Calculated properties

In the lab, unstrained CaTiO3 (perovskite, Pnma) shows a density of 4.03 g/cm³ (293 K). In the lab, unstrained CaTiO3 (tetragonal, I4/mcm) shows a = 5.498, c = 7.783 Å (high-temperature phase, between 1498 and 1634 K). r2SCAN meta-GGA gives tetragonal CaTiO3 perovskite (biaxially strained by -1.5% in the (001) plane) a lattice constant a of 5.292 Å, a length of lattice vector c of 7.871 Å, a crystallographic density D_x of 4.096 g/cm^3, a mean NN distance of 2.034 Å, a shortest center-to-vertex distance in the Ti coordination polyhedron of 1.928 Å and a longest Ti–X distance (X = first-shell neighbor) of 1.968 Å.